Formula & Case & Theory & Remark & ¹⁷⁷Hf HFC principal value A_ii (lowest in magnitude) [MHz] & ¹⁷⁷Hf principal hyperfine coupling constant (middle by magnitude) [MHz] & ¹⁷⁷Hf A-tensor eigenvalue of largest magnitude [MHz] \\
\hline
ferroelectric orthorhombic HfO₂ & fluorine–hydrogen defect pair (F_O–Hᵢ), charge -1, spin 1/2, on the O site with 3 Hf at a mean 2.10 Å, about C1 symmetry, nucleus: Hf with 6 O at 2.10 to 2.41 Å, 1 F at 2.13 Å and 1 H at 2.19 Å, 3.52 Å from the atom with the most spin & HSE & hardly checked against measurements for such a metal; this charge is never the stable one; the electron may be partly the host's own; the orbital term is left out, and may be large; the isotropic part lacks core polarization & 61.7 & 68.7 & 85.4 \\